| Crystal | Symmetry | Case | Theory | Remark | Result |
|---|---|---|---|---|---|
| Cu2P7 | C2/m | - | rev-vdW-DF2 | - | minimum Cu-P distance 2.258 Å; d_min(P-P) 2.196 Å |
| polar orthorhombic (Pca21) Hf0.5Zr0.5O2 with Y on 3.12% of the cation sites, Sc on 3.12% of the cation sites and compensating vacancies on 1.56% of the O sites | - | stress-free, one quasi-random Hf15Zr15YScO63 cell | PBEsol | not checked against measurements | lattice parameter a 5.243 Å; b 5.044 Å; c-axis length 5.077 Å |
| In-Zn-O in the amorphous phase (In:Zn at. ratio 1:3) | - | 16 O atoms (those within 4 Å of the defect) at an O vacancy holding two H (charge 0; as two H on metals; the missing O was bonded to 1 In and 3 Zn; nearest metals Zn at 2.1 Å, Zn at 2.1 Å, Zn at 2.3 Å, In at 2.3 Å and Zn at 3.2 Å) | r2SCAN | not checked against measurements; a learned potential made the glass | mean O 1s ΔBE (initial state, same atoms, defective minus defect-free) 0.01 eV |
| amorphous InGaZnO4 of low density (5.53 g/cm³) | - | In atom (bonded to 5 O; 3.47 Å from the defect) at interstitial H (charge +1; as a hydroxyl; nearest metals Ga at 2.4 Å, In at 2.7 Å, Ga at 2.8 Å, Zn at 2.9 Å and In at 3.5 Å) | r2SCAN | not checked against measurements; a learned potential made the glass; without the cell's charged background, about 0.2 eV higher per unit of positive charge; with the core hole its sign may differ | initial-state In 1s core-level shift (CLS) from the mean In binding energy in the defect-free film 0.22 eV; In 1s binding energy shift in the initial-state approximation, relative to the same atom without the defect -0.04 eV |